DFT results

Cs2RuOs(CN)6 (110) surface (space group Fm-3m) | r2SCAN+rVV10 | E_surf 1.1 J/m2
Zn3Be2Te5 (space group C2), (42-3) surface | r2SCAN | E_surf 0.4 J/m2